When GdErB3C2 (space group Amm2) (1 + 1 superlattice) is calculated with PBEsol, the net magnetic moment is 1.39 μB per atom.

When Cr4AsP (space group P4/nmm) (2 + 2 superlattice) is calculated with HSE06 (remark: not the ground state), the net magnetic moment is 2.21 μB per atom.

When Pd$_{2}$Ni$_{2}$GeSi (space group No. 123) (2:2 superlattice) is calculated with mTASK, the density of states within about 0.4 eV of the Fermi level is 0.430 states/eV per atom.

When V$_{4}$Hf$_{2}$AsP (space group No. 38) (1:1 superlattice) is calculated with r2SCAN, the volume is 15.3 Å³ per atom.

We ran r²SCAN-L on PbSnZr$_{6}$ (space group No. 187) (1:1 superlattice) and found that its density of states within about 0.4 eV of the Fermi level is 0.985 states/eV per atom.

We ran WC on ZnY$_{3}$Mg$_{2}$ (space group No. 164) (remark: doubtful: it includes the strain energy of another functional's geometry) and found that its formation energy is -0.15 eV per atom.

We ran vdW-DF2 on PtIrCo$_{2}$Zr$_{8}$ (space group No. 89) (1:1 superlattice) and found that its density of states within about 0.4 eV of the Fermi level is 1.226 states/eV per atom.

We ran vdW-DF2 on CoBa$_{2}$Ge (space group No. 160) (remark: doubtful: it includes the strain energy of another functional's geometry) and found that its formation energy is -0.21 eV per atom.

We ran PBEsol on Sc$_{3}$C (space group No. 166) and found that its lattice constant a is 3.278 Å, its lattice constant c is 24.64 Å, its density is 3.191 g/cm³, its mean distance to the nearest neighbour is 2.510 Å and its mean distance from C to its 6 nearest neighbours is 2.254 Å.

We ran r2SCAN on Mg4ZnSiAl4 (space group Pmma) (2 + 2 superlattice) and found that its calculated band gap is 0.00 eV.

When Ga$_{4}$Au$_{2}$ReFe (space group No. 10) (2:2 superlattice) is calculated with HSE06, the density of states within about 0.4 eV of the Fermi level is 0.292 states/eV per atom, the spin polarisation near the Fermi level is 1.55 % and the largest spin moment on one atom is 2.511 μB.

We ran PBEsol on AlNiCo$_{2}$ (space group No. 225) and found that its formation energy is -0.22 eV per atom.